Computed values

| formula | symmetry | functional | net magnetic moment μ [μB/atom] |
|---|---|---|---|
| V₁₃Mo₂ | P1̄, #2 | r²SCAN | 0.1 |
| FeH3 | Pm-3m | r²SCAN | 0.0 |
| CuSe₆Br₂ | P1̄, #2 | r2SCAN+rVV10 | 0.0 |
| Rb₃Ce₂PaS₆ | C2/m, #12 | r2SCAN+rVV10 | 0.3 |
| Tl₂CuCl₃F | Immm, #71 | r2SCAN+U | 0.0 |
| MgMn5Br12 | C2/m | r2SCAN+U+rVV10 | 0.3 |
| LiTlTcCl₆ | P3̄1c, #163 | r2SCAN+rVV10 | 0.0 |
| Ba3Sr2Ca | Cmmm | r²SCAN | 0.0 |